{"formula": "GeTe3S", "sg": "Cm", "xc": "rev-vdW-DF2", "mean atomic volume [Å³ per atom]": 28.9}
{"formula": "Ti2TaWCo8", "sg": "P3m1", "xc": "PBE+rVV10L", "net magnetic moment μ [μB per atom]": 0.35}